Calculated properties

2H-aluminum nitride, defect pair of a N interstitial and Si incorporated on the Al sublattice, charge -1, spin 1/2, about C1 symmetry, nucleus: N with 1 Si at 1.82 Å and 3 Al at 1.89 to 1.90 Å, 1.82 Å from the atom with the most spin, mean of 2 alike by hybrid DFT (HSE06) (remark: this charge is never the stable one) → isotropic ¹⁴N hyperfine coupling a 45.8 MHz, axial ¹⁴N hyperfine coupling b (A∥ = a + 2b) 3.11 MHz, quadrupole coupling eQVzz/h of ¹⁴N 0.85 MHz, field-gradient asymmetry η 0.66, net spin on the atom (in its Voronoi cell) 0.079 electrons, net s spin on the atom (in its PAW sphere) 0.015 electrons